First-principles data

Formula & Space group & Theory & Maximum e33 over all directions [C m⁻²] & Maximum longitudinal piezoelectric coefficient d33* [pC/N] & Maximum piezoelectric strain constant in shear [pC/N] & Magnitude of dh [pC/N] & Maximum longitudinal piezoelectric voltage coefficient [mV m/N] & max. thickness-mode k² [%] \\
\hline
CaNbO₂N (calcium niobium oxynitride) & Pmc2₁ & DFT-r2SCAN & 4.25 & 25.5 & 47.7 & 19.5 & 57.3 & 20.1 \\